[r²SCAN] rhombohedral TaLiO3 (#161), LiNbO3 prototype, fully relaxed shear in the (0001)[-1100] slip system (remark: past the first instability in r2SCAN): length of the most stretched Li–O bond at 17.5% shear strain = 2.492 Å, length of the most stretched Li–O bond at 18.4% shear strain = 2.544 Å, length of the most stretched Li–O bond at 19.2% shear strain = 2.601 Å, length of the most stretched Li–O bond at 21% shear strain = 2.734 Å, length of the most stretched Li–O bond at 24.5% shear strain = 2.870 Å
[r²SCAN] rhombohedral NbLiO3 (#161), LiNbO3-type, uniaxial tension along [10-10], other stress components relaxed: bond distance r_Li–O (bond with the largest elongation, ε_tensile = 10%) = 2.502 Å